Calculated properties

[r2SCAN+rVV10] Li2VCl6 (R-3, rhombohedral), (0001)-oriented surface: semilocal ionisation energy = 7.32 eV, semilocal electron affinity = 6.84 eV
[r2SCAN+rVV10] Rb2Sc2Te3S (R3m, rhombohedral), elements: metals: energy of the cheapest swap of two unlike atoms = 2.75 eV
[HSE06] CuMg2InSe4 (Cm, monoclinic): calculated least direct gap = 1.03 eV
[r²SCAN] YB3C3 (Cmme, orthorhombic): formation energy = -0.31 eV/atom
[HSE06] Ba3AlO3NHF (Pnma): calculated band gap = 4.78 eV
[r²SCAN] NiGa (P6/mmm): density = 7.69 g/cm³, energy above competing phases = -2 meV/atom, cohesive energy = 4.15 eV/atom, states at Fermi level = 0.37 per eV per atom
[RPBE] Ba6ZnSnO2 (Pmma, orthorhombic), (010)-oriented surface: adsorption energy of N by RPBE = -0.89 eV
[r²SCAN] Ti2RuCu (P4/mmm, tetragonal), (101)-oriented surface: surface energy = 2.33 J/m2